Simulation summary

With HSE, we obtain for a (11-20) slab of magnesium lanthanum hafnium oxide (MgLa2HfO6) (R-3) (slab thickness = 5.7 Å) a mean distance to the nearest neighbour of 2.058 Å, a distance between the film's outermost nuclei of 5.069 Å and a shortest distance between two atoms of 1.948 Å.
Calculations on a (101) slab of barium cobalt boride (BaCo2B2) (I4/mmm) (slab thickness = 13.7 Å) with r²SCAN yield a mean distance to the nearest neighbour of 2.169 Å, a distance between the film's outermost nuclei of 12.26 Å and a shortest distance between two atoms of 1.877 Å.